Calculated properties

Formula	System	Functional	Remark	C_Q(⁶⁷Zn) [MHz]
amorphous In-Zn oxide (In:Zn = 1:2)	Zn atom (bonded to 5 O; 3.80 Å from the defect) at an O vacancy (charge +2; the missing O was bonded to 2 In and 2 Zn; nearest metals In at 2.2 Å, Zn at 2.2 Å, In at 2.3 Å, Zn at 2.8 Å and Zn at 3.4 Å)	HSE06 on r2SCAN geometries	such values missed their lab check; a learned potential made the glass	25.9